Simulation summary

Compound & Method & Remark & Work of separation [J/m²] & Work of adhesion (at most twice the metal's surface energy) [J/m²] & Contact angle [degrees] \\
\hline
film of Os (0001) on Ta2O5 (100) (B-type pentoxide structure) & r²SCAN+rVV10 & this method failed a lab check: a work of adhesion's change between two substrates & 1.21 & 1.21 & 132 \\